Crystal  Symmetry  Method  Density [g/cm³]  Energy above competing phases [meV/atom]  Cohesive energy [eV/atom]  States at Fermi level [per eV per atom]
PaMn3Ni2  Amm2  r2SCAN  9.34  46  4.39  0.94